Computed values

HSE06 run on O-deficient site (V_O) with added H close to the a-HfO2/a-SiO2 interface, in the amorphous SiO2, 1.5 Å away from interface 1 (remark: one site in one model; the passivant doesn't stay bonded at the defect; its depth differs with its charge; this method missed its lab check) finished: ε(+3/+1) − E_VBM, a-HfO2 = 2.26 eV
TASK run on interstitial O near the interface of amorphous HfO2 on amorphous Al2O3, 5.1 Å into the amorphous Al2O3 from interface 2, bonded to 2 O at charge +2, bonded to 3 Al at charge -2 (remark: one site in one model; one charge is only metastable; the glass itself may hold the carrier; the defect moves or rebonds away from this site; its depth differs with its charge; the same calculation in HSE06 missed its lab check) finished: ε(+2/0) − E_VBM, a-HfO2 = 0.07 eV, ε(+1/0) − E_VBM, a-HfO2 = -0.26 eV